{"formula": "TaVC2", "sg": "P3, no. 143", "xc": "r2SCAN meta-GGA", "density of states within about 0.4 eV of the Fermi level [states/eV per atom]": 0.444}
{"formula": "Cu4Pt", "sg": "I4/m, no. 87", "xc": "SOGGA", "volume [Å³ per atom]": 12.1}
{"formula": "open-framework silicon (Si24)", "case": "substitutional Co impurity (CoSi) (site 1 of 3), 1 in 60", "measured": "undoped Si (orthorhombic o-Si24 (CAS zeolite type), Cmcm): band gap 1.3 eV (quasidirect, approximate)", "xc": "TM", "computed widest gap near the Fermi level [eV]": 0.213, "computed gap between filled and empty levels [eV]": 0.213}
{"formula": "Hf5MoRu4", "sg": "P4/mmm", "case": "(101) surface, 12.6 Å film", "xc": "r2SCAN meta-GGA", "mean distance to the nearest neighbour [Å]": 2.695, "distance between the film's outermost nuclei [Å]": 11.88, "shortest distance between two atoms [Å]": 2.561}